DFT results

r²SCAN+rVV10 run on Rb₃LiPa₃S₈ (R3̄m) finished: hole mass (in the ab plane) = 7.5 m_e
HSE run on BaZn₂V₂O₈ (R3̄) finished: theoretical least direct gap = 4.75 eV, theoretical band gap with spin-orbit coupling = 4.69 eV
r²SCAN run on YZrRu₂ (Fm3̄m) finished: unscreened plasma energy of free electrons = 6.01 eV, lowest plasmon = 11.70 eV, sunlight absorbed by an opaque piece = 44 %, daylight through a 10 nm film = 30 %, mean interband ε2 from 800 to 2500 nm = 16
r²SCAN run on magnesium metatitanate perovskite (Pnma) finished: mean Bader charge (Mg) = 1.77 e, mean Bader charge (Ti) = 2.35 e, mean Bader charge (O) = -1.37 e
r²SCAN run on BaLaGe (Cmcm) finished: states at the Fermi level = 0.095 per eV per atom
r²SCAN run on VW₃Cr₂B₄ (Amm2) finished: plasma frequency = 4.57 eV, rms Fermi velocity = 4.37 ×10⁵ m/s, resistivity times mean free path = 11.3 ×10⁻¹⁶ Ω m², lowest plasma frequency = 3.94 eV, highest plasma frequency = 4.86 eV, resistivity times mean free path along best axis = 10.3 ×10⁻¹⁶ Ω m²
r²SCAN run on K₃Na₂NpO₆ (C2/m) finished: nearest neighbours (Np–O) = 2.03 Å, nearest neighbours (Na–O) = 2.45 Å, nearest neighbours (K–O) = 2.62 Å
r²SCAN+rVV10 run on C5H5AlBr3N (P21/c) finished: distance to the next valence band = 0.00 eV
r²SCAN run on Bi₂TeO₆ (Cmce) finished: electron density of states mass = 0.49 m_e, effective density of conduction states at 300 K = 8.7e+18 per cm³, distance to the next conduction band = 1.57 eV, hole mass = 2.8 m_e, hole density of states mass = 6.9 m_e, effective density of valence states at 300 K = 4.6e+20 per cm³
r²SCAN run on Sc12Co5Te (Immm) finished: net spin moment (with spin-orbit coupling) = 0.82 μB per formula unit
r²SCAN+rVV10 shifted to the HSE06 gap run on InGaS₂ (C2/c) finished: theoretical onset above band gap = 0.57 eV, onset of direct absorption at 10 per μm = 1.63 eV, direct absorption at 589 nm = 16 per μm, efficiency of an ideal solar cell 0.5 μm thick by direct absorption = 17.7 %
r²SCAN+U run on BaMnAlF₇ (C2/c) finished: bulk modulus = 74 GPa